DFT results

Task: estimate the hybrid DFT (HSE06) result for the La-Sn pair (La_Hf–Sn_Hf) in m-HfO₂ (remark: the host may rearrange around La_Hf–Sn_Hf(+1); the host may rearrange around La_Hf(+1)).
Answer: binding energy E_b (positive = bound) for (La_Hf-Sn_Hf)[+1] from La_Hf[+1] + Sn_Hf[0] 0.41 eV